Computed values

1. Al$_{2}$O$_{3}$(0001) (α phase, hydroxylated, terminal OH: 5.1 nm⁻², bridging OH: 5.1 nm⁻²), surface Al atom (bonded to 4 O, and to O of the adsorbate; 1.6 Å below the adsorbate-free surface's top heavy atom) beside intact adsorbed MeOH, surface coverage 0.73 nm⁻²: r²SCAN+rVV10 (remark: a bond of the surface opens) shortest bond length Al-O 1.73 Å, longest bond length Al-O 1.93 Å, bond length Al-O (to the adsorbate) 1.97 Å